(001)-oriented polar orthorhombic Hf0.5Zr0.5O2 film (space group Pca2_1) between two short-circuited RuAl(110) electrodes, 8 cation planes thick, ordered alloy, CsCl-type RuAl strained to fit the film, abrupt single-domain model, polarization counted from cubic fluorite, with 1/2 N added for each outermost cation at its top interface, at the top electrode | spin-polarized r2SCAN+rVV10 on geometries relaxed without spin (remark: the same calculation in r2SCAN+rVV10 missed its lab check; includes any change in the interface's bonding) | Δφ_Bn on switching P from pointing toward the electrode to pointing away from it 0.37 eV
shorted capacitor of wurtzite Al0.67Sc0.33N (0001) on Pt(111) and under Nb-ended NbN(111), 8 cation planes thick, ordered alloy with zigzag chains of the rarer cation, fcc Pt and rock-salt NbN strained to fit the film, abrupt single-domain model, at the top electrode | PBEsol on r2SCAN+rVV10 geometries (remark: the same calculation in r2SCAN+rVV10 missed its lab check; the top electrode is strained by up to 5.0%; a band edge is near the Fermi level in r2SCAN+rVV10, so carriers may spill into the film; includes any change in the interface's bonding) | Δφ_Bn on switching P from pointing toward the electrode to pointing away from it 0.95 eV
slab of hexagonal wurtzite Ga0.67Sc0.33N(0001) in contact on both sides with the B-terminated surface of short-circuited TiB2(0001) electrodes, 8 cation layers, ordered alloy with the minority cation in zigzag chains, AlB2-structure TiB2 electrodes strained to the film's in-plane lattice, single domain | RPBE on r2SCAN+rVV10 geometries (remark: the same calculation in r2SCAN+rVV10 missed its lab check; the electrode is strained by up to 5.3%; an electrode reconstructed; an interface reacted; includes any change in the interface's bonding) | Δφ_Bn on switching P from pointing toward the electrode to pointing away from it -0.88 eV
polar Pca2_1 HfO2(111) slab between the (0001) faces of two ruthenium electrodes shorted together, 6 cation planes thick, hcp Ru strained to fit the film, abrupt single-domain model, polarization counted from cubic fluorite, with 1 O added for each outermost cation at its top interface, at the bottom electrode | LDA on r2SCAN+rVV10 geometries (remark: the same calculation in r2SCAN+rVV10 missed its lab check; includes any change in the interface's bonding) | Δφ_Bn on switching P from pointing toward the electrode to pointing away from it -0.14 eV
a shorted capacitor of wurtzite Al0.67Sc0.33N (0001) between Mo(110) electrodes, 8 cation planes thick, ordered alloy with zigzag chains of the rarer cation, at -2% biaxial strain, bcc Mo strained to fit the film, abrupt single-domain model | r2SCAN+rVV10 (remark: this method missed its lab check; the electrode is strained by up to 6.3%; includes any change in the interface's bonding) | Δφ_Bn on switching P from pointing toward the electrode to pointing away from it -0.65 eV | λ_eff -0.023 Å
short-circuited Pt(111)/wurtzite Al0.67Sc0.33N(0001)/Pt(111) capacitor, 8 cation planes thick, ordered alloy with zigzag chains of the rarer cation, fcc Pt strained to fit the film, abrupt single-domain model, with W in place of the metal of the electrode's first plane at its top interface, at the top electrode | LDA on r2SCAN+rVV10 geometries (remark: the same calculation in r2SCAN+rVV10 missed its lab check; an electrode reconstructed; includes any change in the interface's bonding) | Δφ_Bn on switching P from pointing toward the electrode to pointing away from it -0.74 eV
ferroelectric Pca2_1 Hf0.5Zr0.5O2(001) film sandwiched between Ti-terminated TiN(111) electrodes under short-circuit conditions, 8 cation planes thick, ordered alloy, rock-salt TiN strained to fit the film, abrupt single-domain model, polarization counted from cubic fluorite, with 1/2 F added for each outermost cation at its top interface, at the top electrode | PBEsol on r2SCAN+rVV10 geometries (remark: the same calculation in r2SCAN+rVV10 missed its lab check; sensitive to spin; includes any change in the interface's bonding) | Δφ_Bn on switching P from pointing toward the electrode to pointing away from it -0.12 eV
a shorted capacitor of polar (Pca21) ZrO2 (111) between Ru(0001) electrodes, 6 cation planes thick, hcp Ru strained to fit the film, abrupt single-domain model, polarization counted from cubic fluorite, with 1/2 O removed and 1/2 N added for each outermost cation at its top interface, at the bottom electrode | PBEsol on r2SCAN+rVV10 geometries (remark: the same calculation in r2SCAN+rVV10 missed its lab check; includes any change in the interface's bonding) | Δφ_Bn on switching P from pointing toward the electrode to pointing away from it -0.24 eV
short-circuited capacitor of tetragonal P4mm PbTiO3(001) with Ni-terminated NiAl(001) electrodes, 16 cation planes thick, ending in TiO2 below and PbO above, CsCl-type NiAl strained to fit the film, abrupt single-domain model, at the bottom electrode | PBEsol with a finer k-mesh on r2SCAN+rVV10 geometries (remark: the same calculation in r2SCAN+rVV10 missed its lab check; carriers spilled into the film in r2SCAN+rVV10, so barriers and fields reflect a pinned band edge, not the interface; includes any change in the interface's bonding) | Δφ_Bn on switching P from pointing toward the electrode to pointing away from it 1.23 eV
polar Pca2_1 Hf0.5Zr0.5O2(001) slab between the (110) faces of two molybdenum electrodes shorted together, 8 cation planes thick, ordered alloy, bcc Mo strained to fit the film, single domain, polarization counted from cubic fluorite, with Sn in place of all the outermost cations at its top interface, at the top electrode | PBEsol on r2SCAN+rVV10 geometries (remark: the same calculation in r2SCAN+rVV10 missed its lab check; an interface reacted; includes any change in the interface's bonding) | Δφ_Bn on switching P from pointing toward the electrode to pointing away from it 0.58 eV
short-circuited CoSi2/o-HfO2/CoSi2 heterostructure (polar Pca2_1 phase, Co-terminated electrodes, all layers (001)-oriented), t_FE = 8 cation layers, CoSi2 (fluorite type) strained to match the FE, single domain, abrupt electrode/FE interfaces, P = 0 for cubic fluorite | PBEsol on r2SCAN+rVV10 geometries (remark: the same calculation in r2SCAN+rVV10 missed its lab check; the electrode is strained by up to 5.6%; includes any change in the interface's bonding) | Δφ_Bn on switching P from pointing toward the electrode to pointing away from it -1.51 eV
polar Pca2_1 Hf0.5Zr0.5O2(001) slab between the (110) faces of two tungsten electrodes shorted together, 8 cation planes thick, ordered alloy, bcc W strained to fit the film, single domain, polarization counted from cubic fluorite, with Si in place of all the outermost cations at its top interface, at the bottom electrode | r2SCAN+rVV10 (remark: this method missed its lab check; an interface reacted; includes any change in the interface's bonding) | Δφ_Bn on switching P from pointing toward the electrode to pointing away from it -0.57 eV | λ_eff -0.046 Å
polar Pca2_1 Hf0.5Zr0.5O2(111) slab between the (0001) faces of two ruthenium electrodes shorted together, 6 cation planes thick, ordered alloy, hcp Ru strained to fit the film, abrupt single-domain model, polarization counted from cubic fluorite, with V in place of all the outermost cations and 1/2 O added for each outermost cation at its top interface, at the bottom electrode | r2SCAN+rVV10 (remark: this method missed its lab check; sensitive to spin; includes any change in the interface's bonding) | Δφ_Bn on switching P from pointing toward the electrode to pointing away from it -0.17 eV | λ_eff -0.021 Å
ferroelectric Pca2_1 Hf0.5Zr0.5O2(001) film sandwiched between O-terminated RuO2(100) electrodes under short-circuit conditions, 8 cation planes thick, ordered alloy, rutile RuO2 strained to fit the film, abrupt single-domain model, polarization counted from cubic fluorite, with 1/2 O removed and 1/2 N added for each outermost cation at its top interface, at the top electrode | PBEsol on r2SCAN+rVV10 geometries (remark: the same calculation in r2SCAN+rVV10 missed its lab check; an electrode reconstructed; sensitive to spin; includes any change in the interface's bonding) | Δφ_Bn on switching P from pointing toward the electrode to pointing away from it 0.87 eV
polar tetragonal (P4mm) KNbO3(001) slab between the (001) faces of two short-circuited iron electrodes, 17 cation-containing layers, KO facing the electrodes, body-centred cubic Fe strained into registry with the film, atomically abrupt, monodomain | PBEsol on r2SCAN+rVV10 geometries (remark: the same calculation in r2SCAN+rVV10 missed its lab check; sensitive to the k-mesh; carriers spilled into the film in r2SCAN+rVV10, so barriers and fields reflect a pinned band edge, not the interface; includes any change in the interface's bonding) | Δφ_Bn on switching P from pointing toward the electrode to pointing away from it 0.69 eV
a shorted capacitor of wurtzite Ga0.67Sc0.33N (0001) between Al-ended RhAl(001) electrodes, 8 cation planes thick, ordered alloy with zigzag chains of the rarer cation, CsCl-type RhAl strained to fit the film, abrupt single-domain model | spin-polarized r2SCAN+rVV10 on geometries relaxed without spin (remark: the same calculation in r2SCAN+rVV10 missed its lab check; includes any change in the interface's bonding) | Δφ_Bn on switching P from pointing toward the electrode to pointing away from it -1.21 eV